[r²SCAN] NiFe (space group Cmmm): net spin moment = 1.80 μB/atom [lab value: Fe0.5Ni0.5 (alloy, Fm-3m): saturation moment per atom = 1.56 μB (single crystal, 300 K, disordered, volume magnetization)]